one F atom on free-standing graphene with a four-atom hole (one C and its three neighbours) whose 6 rim atoms each carry one H by RPBE-D3(0) on r2SCAN+rVV10 geometries (remark: r2SCAN+rVV10 missed the one such barrier measured; only between two bound sites, not for getting free; leaving the opening costs more; partly strain, at r2SCAN+rVV10's lattice constant) => activation barrier for migration from the landing site through the 2D layer 0.64 eV, activation energy for passage through the sheet from the lowest-energy site 0.86 eV
single V atom on free-standing monolayer 1H-WS2 with one S of the top layer substituted by O by rev-vdW-DF2 on r2SCAN+rVV10 geometries (remark: not checked against measurements; assumes that the spin changes freely) => penetration barrier from above, relative to the landing site 3.07 eV, permeation barrier through the sheet from the lower side, relative to the adsorption site where the atom lands 2.95 eV
one S atom on free-standing monolayer h-BN with a four-atom hole (one B and its three neighbours) by RPBE-D3(0) on r2SCAN+rVV10 geometries (remark: r2SCAN+rVV10 missed the one such barrier measured; bonds of the sheet break open; only between two bound sites, not for getting free; leaving the opening costs more; partly strain, at r2SCAN+rVV10's lattice constant) => activation barrier for migration from the landing site through the 2D layer 0.68 eV
single Zr atom on free-standing ML 1H-MoSe2 with a pair of nearest-neighbour vacant Se columns by r2SCAN+rVV10 (remark: not checked against measurements; leaving the opening costs more) => ΔE‡ for passage through the sheet, relative to the landing site 0.75 eV
isolated In adatom on free-standing 1H-phase monolayer MoS2 with one S vacancy in the top surface, strained biaxially by +6% (tensile) by HSE06+rVV10 on r2SCAN+rVV10 geometries (remark: not checked against measurements; assumes that the spin changes freely) => penetration barrier from above, relative to the landing site 2.55 eV, permeation barrier through the sheet from the lower side, relative to the adsorption site where the atom lands 2.31 eV
one F atom on free-standing monolayer h-BN with a 21.8° tilt boundary of pentagons and heptagons, with N-N bonds, the relaxed defect's two sides differ, and one is called the upper by HSE06-D3(BJ) on r2SCAN+rVV10 geometries (remark: r2SCAN+rVV10 missed the one such barrier measured; bonds of the sheet break open; the atom probably desorbs more easily than it passes; partly strain, at r2SCAN+rVV10's lattice constant) => barrier to pass through the sheet from where it lands, from above 4.22 eV, E_b (from below, from the landing site) 4.47 eV
one N atom on free-standing monolayer 1H-MoS2 with O in place of one S of the upper face by r2SCAN+rVV10 (remark: r2SCAN+rVV10 missed the one such barrier measured; the atom probably desorbs more easily than it passes) => barrier to pass through the sheet from where it lands, from above 1.58 eV, E_b (from below, from the landing site) 1.56 eV, activation energy for passage through the sheet from the lowest-energy site 1.71 eV
graphene (free-standing) with a six-atom, single-ring hole whose 6 rim atoms each bear one F, plus one S atom by HSE06-D3(BJ) on r2SCAN+rVV10 geometries (remark: r2SCAN+rVV10 missed the one such barrier measured; the atom probably desorbs more easily than it passes; partly strain, at r2SCAN+rVV10's lattice constant) => activation barrier for migration from the landing site through the 2D layer 2.29 eV
one Se atom on free-standing monolayer 1H-MoS2 with O in place of one S of the upper face by rev-vdW-DF2 on r2SCAN+rVV10 geometries (remark: r2SCAN+rVV10 missed the one such barrier measured; bonds of the sheet break open; new bonds form within the sheet; the atom probably desorbs more easily than it passes; partly strain, at r2SCAN+rVV10's lattice constant) => barrier to pass through the sheet from where it lands, from above 6.84 eV, E_b (from below, from the landing site) 6.84 eV
single Sc atom on unsupported 1H-phase WS2 monolayer with a pore left by removing one W and its full shell of six S by rev-vdW-DF2 on r2SCAN+rVV10 geometries (remark: not checked against measurements; the empty opening is metastable; assumes that the spin changes freely; leaving the opening costs more) => ΔE‡ for passage through the sheet, relative to the landing site 0.28 eV